Simulation summary

When a •In≡P2O dangling bond with an added Cl, near the Al2O3/InP(001) interface with In termination (0.4 Å from interface 1 into the InP, whose upper (001) face is cation-terminated and abuts Al2O3) is calculated with HSE (remark: one site in one model; includes a wider rearrangement of the stack; the site was built around H, so may be tight; a lower structure may be missing; the passivant also bonds to other atoms; not checked against measurements), the Cl binding energy Eb (free-atom reference, EF at the InP VBM, positive = bound) is 2.59 eV and the chlorine binding energy referenced to the isolated atom (Fermi energy at the center of the InP bandgap, positive if favorable) is 3.25 eV.